Calculated properties

Q: What does rev-vdW-DF2 give for Si2Cl6 adsorbed on Ni-terminated δ-Ni2Si(100) (axes b < a < c) precovered with 13.4 Si per nm² (A = 1.05 nm²)?
A: The longest Cl-Si bond length within the adsorbate is 2.06 Å and the Si-Si bond length within the adsorbate is 2.36 Å.

Q: What does rev-vdW-DF2 give for Si2Cl6 adsorbed on the PF3-precovered Si-terminated Mo3Si(110) surface (3.0 PF3/nm²) (A = 1.35 nm²)?
A: The longest Cl-Si bond length within the adsorbate is 2.06 Å and the Si-Si bond length within the adsorbate is 2.38 Å.

Q: What does rev-vdW-DF2 give for the SiH2Cl2/NiSi(111) adsorption system (Ni/Si-terminated, 8.6 CO/nm² preadsorbed) (A = 1.16 nm²) (remark: the surface itself rearranges)?
A: The longest Cl-Si bond length within the adsorbate is 2.08 Å and the Si-H bond length within the adsorbate is 1.48 Å.

Q: What does rev-vdW-DF2 give for SiHCl3 on IrSi(011) (axes b < a < c), Si termination, precovered with 7.6 Si per nm² (A = 1.57 nm²)?
A: The longest Cl-Si bond length within the adsorbate is 2.05 Å and the Si-H bond length within the adsorbate is 1.48 Å.